Ta6RhIr5 (space group Immm) was studied in DFT (r2SCAN), where its Vzz(Rh) equals 2.60 ×10²¹ V/m² and its Rh-site field-gradient asymmetry parameter equals 0.06. Sn3Pr5 (space group #193) was studied in DFT (r2SCAN), where its distance between the nearest praseodymium and tin atoms equals 3.22 Å. Within r2SCAN+rVV10, WTa3SeS7 (space group #160) is found to have a ΔEf of -1.09 eV per atom. Within r2SCAN+U+rVV10, V6MgO5F19 (space group #1) is found to have a single-crystal elastic constant C11 of 40.7 GPa, a single-crystal elastic constant C12 of 16.3 GPa, a single-crystal elastic constant C13 of 29.7 GPa, a single-crystal elastic constant C22 of 84.3 GPa, a single-crystal elastic constant C23 of 18.9 GPa and a single-crystal elastic constant C33 of 34.0 GPa.